First-principles data

According to ωB97X-D3(BJ), gaseous Ru(PF3)5 (name: pentakis(trifluorophosphine)ruthenium) has a Hirshfeld charge q(Ru) of -0.09 e, a least positive Hirshfeld charge on one trifluorophosphine ligand of -0.02 e and a most positive Hirshfeld charge on one trifluorophosphine ligand of 0.08 e.